First-principles data

According to DFT-PBEsol, Cd4Sn2SeTe5 in P3m1 has a formation energy per atom of -0.3 eV/atom.
According to MACE-MPA-0 (machine-learned potential), Nb2S5 in C2/m has a formation energy per atom of -0.6 eV/atom.